First-principles data

| Compound | Symmetry | Functional | Remark | Energy of mixing from LiBi and LiMg in the P4/mmm structure [meV/atom] |
|---|---|---|---|---|
| Li4Mg3Bi | Im-3m | PET-OMat-S (machine-learned potential) | doubtful: the cell and its end members may not have kept one structure | -59.15 |
| Li4MgBi3 | I4/mmm | DFT (r2SCAN) | doubtful: the cell and its end members may not have kept one structure | -38.90 |